Calculations on a shorted capacitor of polar (Pca21) Hf0.5Zr0.5O2 (001) between W(110) electrodes (8 cation planes thick, ordered alloy, bcc W strained to fit the film, abrupt single-domain model, polarization counted from cubic fluorite, with 1 O removed for each outermost cation at its top interface, polarized toward the top interface) with r2SCAN+rVV10 (remark: not checked against measurements) yield a shift of the top interface's electron barrier from the stoichiometric interface's of -1.43 eV.
With LDA on r2SCAN+rVV10 geometries, we obtain for an MFM capacitor at V = 0 (film: Pca21 Hf₀.₅Zr₀.₅O₂ (111), both electrodes: Ru (0001)) (6 cation planes thick, ordered alloy, hcp Ru strained to fit the film, abrupt single-domain model, polarization counted from cubic fluorite, with Nb in place of all the outermost cations and 1/2 O added for each outermost cation at its top interface, polarized away from the top interface) (remark: not checked against measurements) a shift of the top interface's electron barrier from the stoichiometric interface's of -0.31 eV.
With TASK on r2SCAN+rVV10 geometries, we obtain for an MFM capacitor at 0 V (ferroelectric: tetragonal P4mm PbTiO₃ (001), both electrodes: Pt (001)) (17 cation planes thick, ending in PbO, fcc Pt strained to fit the film, abrupt single-domain model, with Ca in place of all the outermost cations at its top interface, polarized away from the top interface) (remark: not checked against measurements) a shift of the top interface's electron barrier from the stoichiometric interface's of 0.30 eV.
With LDA on r2SCAN+rVV10 geometries, we obtain for a shorted capacitor of polar (Pca21) Hf0.5Zr0.5O2 (001) between Mo(110) electrodes (8 cation planes thick, ordered alloy, bcc Mo strained to fit the film, abrupt single-domain model, polarization counted from cubic fluorite, with Ti in place of all the outermost cations at its top interface, polarized toward the top interface) (remark: not checked against measurements) a shift of the top interface's electron barrier from the stoichiometric interface's of 0.55 eV.
With RPBE on r2SCAN+rVV10 geometries, we obtain for a shorted metal-ferroelectric-metal structure of Pca2_1 Hf₀.₅Zr₀.₅O₂(001) with Ti-terminated TiN(111) as top and bottom electrodes (8 cation planes thick, ordered alloy, rock-salt TiN strained to fit the film, abrupt single-domain model, polarization counted from cubic fluorite, with 1 O added for each outermost cation at its top interface, polarized toward the top interface) (remark: not checked against measurements; a band edge is near the Fermi level in r2SCAN+rVV10, so carriers may spill into the film; the reference film became distorted at an interface) a shift of the top interface's electron barrier from the stoichiometric interface's of -0.20 eV.